DD-r²SCANH with spin-orbit coupling gives Ca$_{5}$Zr$_{3}$Ge$_{6}$SiTeO$_{28}$ in P1 an energy by which the lowest direct gap exceeds the band gap with the DD-r2SCANH functional of 0.18 eV.

r²SCAN predicts that CaB$_{2}$TeO$_{6}$ in P-1 has a net magnetic moment μ of 0.00 Bohr magnetons per atom.